Computed values

α-quartz silica in P3₂21, no. 154, N(O)-Hᵢ, charge -1, spin 1/2, about C1 symmetry, nucleus: O with 2 Si at 1.59 to 1.66 Å, 2.58 Å from the atom with the most spin by PBEsol on HSE06 geometries (remark: this charge is never the stable one) => ¹⁷O A_iso -140 MHz, electron–nuclear dipolar coupling constant T for ¹⁷O (A∥ = A_iso + 2T) -4.69 MHz, C_Q(¹⁷O) -5.43 MHz, site spin magnetisation (Voronoi-cell integration) 0.052 electrons